First-principles data

- As2 Bi1 Sc4 (P2₁/m), Pb-on-Bi substitution (PbBi), 1 in every 4 substituted: SevenNet-0 (machine-learned potential) (remark: doubtful: it relaxed to a cell whose proportions differ from the given one's by over 8%) substitution energy E_sub 0.41 eV
- Zn2SiO4 (I-42d), B substituting for Zn, 1 in 12: HSE06 (remark: doubtful: it includes the strain energy of another functional's geometry) substitution energy E_sub 1.95 eV
- O5 Sc2 Ti1 (Cmc2₁), Mn-on-Sc substitution (MnSc) (site 1 of 2), 1 in every 12 substituted: r²SCAN substitution energy E_sub 4.78 eV
- Pt1 Se2, Ga-on-Pt substitution (GaPt) in a sheet, 1 in every 12 substituted: PBEsol substitution energy E_sub 0.50 eV
- C5 Cr1 Nb2 Ta2 (R-3m), Ti-on-Ta substitution (TiTa), 1 in every 8 substituted: r²SCAN substitution energy E_sub -0.77 eV
- CaAl4O7 (C2/c), C substituting for O (site 1 of 4), 1 in 28: HSE06 substitution energy E_sub 8.86 eV
- La9InAl2 (P4/mmm), Y substituting for La (site 3 of 4), 1 in 18: vdW-DF-cx (remark: doubtful: it includes the strain energy of another functional's geometry) substitution energy E_sub 0.10 eV
- Cd7 Se5 Te3 Zn1 (P3m1), Bi-on-Se substitution (BiSe) (site 3 of 5), 1 in every 15 substituted: r2SCAN+rVV10 substitution energy E_sub 2.69 eV